Calculated properties

With r²SCAN, we obtain for rhombohedral SnBa4O6 (space group R-3c, rhombohedral) a formation energy from the elements of -2.63 eV per atom.
With r²SCAN, we obtain for cubic TiCa2O4 (space group Fd-3m, cubic) a formation energy from the elements of -3.30 eV per atom.
With r²SCAN+rVV10, we obtain for rhombohedral germanium selenide (GeSe) (space group R-3m, rhombohedral) a formation energy from the elements of -0.24 eV per atom. Experiment gives GeSe (Pnma) a formation enthalpy of -50.3 kJ/mol (298.15 K).
With r²SCAN+rVV10, we obtain for tetragonal Sr4As2O (space group I4/mmm, tetragonal) a formation energy from the elements of -1.88 eV per atom.
With r²SCAN+rVV10, we obtain for cubic Bi6SrNa (space group Fm-3m, cubic) a formation energy from the elements of -0.31 eV per atom.
With r²SCAN, we obtain for Y12RuTa3O28 (space group P2) a formation energy from the elements of -3.55 eV per atom.
Calculations on monoclinic RbTh2As3O12 (space group C2/c, monoclinic) with PBEsol yield a formation energy from the elements of -2.29 eV per atom.
Calculations on orthorhombic cobalt(III) selenide (Co2Se3) (space group Pbcn, orthorhombic) with r²SCAN+rVV10 yield a formation energy from the elements of -0.31 eV per atom.
With r²SCAN, we obtain for Sr3Ge4Se (space group I4/mcm) a formation energy from the elements of -1.03 eV per atom.
With r²SCAN+D4, we obtain for orthorhombic Nb2Ta3O11ClF (space group Pmmn, orthorhombic) a formation energy from the elements of -2.93 eV per atom.
Calculations on monoclinic Pb5O8 (space group C2/m, monoclinic) with r²SCAN yield a formation energy from the elements of -1.05 eV per atom.
With r²SCAN+rVV10, we obtain for zinc-blende GeSi a formation energy from the elements of 0.01 eV per atom.